Computed values

WNb3 [No. 123] / DFT (r2SCAN) / theoretical band gap 0.00 eV
Mo3TaS7Te [No. 156], S-site As (As(S)) (site 1 of 7), site fraction 1/28 / HSE12s / density of states within about 0.4 eV of the Fermi level 0.179 states/eV per atom